DFT results

crystal, symmetry, case, theory, remark, result
AgCa5O6, C2/m, -, r2SCAN, -, heat of formation -2.68 eV per atom
zinc-blende AsGa, -, "Al hopping between interstitial positions, +1 charge state", r2SCAN, -, E_mig for diffusion in three dimensions 1.45 eV
SrBON, P21/c, "(001) surface, ending in O over O and Sr2B2N, from the bulk band edges", r2SCAN, -, CBM depth below vacuum 1.22 eV
CoxZn1−xTiO3 (x = 0.25), R-3, randomly mixed alloy, r2SCAN+U, -, cell volume per atom 10.3 A^3/atom
C1b MnPtSb (110) surface, -, "top layer MnPtSb, then MnPtSb", r2SCAN, -, vacuum work function 4.60 eV
AuCuGa2O4 (11-20) surface, P-6m2, "top layer AuCuGa2O4, then AuCuGa2O4, from the bulk band edges", HSE06, -, CBM depth below vacuum 3.62 eV
ordered ferroelectric HfO4Zr, -, "Al hopping between interstitial positions, +3 charge state", RPA+ on r2SCAN's orbitals, this method missed its lab check, diffusion barrier along [1 0 0] 2.19 eV
Fe5P3Zr (101) surface, Pnma, "top layer ZrFe, then Fe", r2SCAN, -, vacuum work function 4.00 eV
AlInTe3, Cc, Al monovacancy, r2SCAN+rVV10 with HSE06 band edges, -, 300 K emission peak width (FWHM) for capture of a VBM hole by the -2 charge state 0.39 eV
GaSe1−xSx (x = 0.5), P63/mmc, randomly mixed alloy, HSE06, -, calculated bandgap 2.15 eV
HfO4Ti (101) surface, I-4m2, "top layer O, then Ti, from the bulk band edges", r2SCAN, -, ionisation energy 7.99 eV
Ba3V4O13, C2/c, "(20-1) surface, ending in O over O and VO3", r2SCAN, -, outward relaxation of surface O atoms relative to the slab center 0.23 angstrom
CdTe1−xSex (x = 0.371), F-43m, randomly mixed alloy, r2SCAN+rVV10, -, cell volume per atom 32.1 A^3/atom
kotulskite (PdTe), P63/mmc, "Pd vacancy hopping, path: the easiest that leads in all three directions", r2SCAN on a learned potential's paths, -, migration energy for three-dimensional diffusion 0.90 eV
AlBa2BiS5 (010) surface, Cmc21, "top layer S, then S, from the bulk band edges", HSE06, -, ionisation energy 6.64 eV
HP2-S2Si, P21/c, "substitutional P impurity at the S site, on the 4e position, fractional coordinates 0.41, 0.14, 0.58", r2SCAN with HSE06 band edges, -, number of unpaired electrons (q = +1) 0.00; number of unpaired electrons (q = 0) 1; number of unpaired electrons (q = -1) 0.00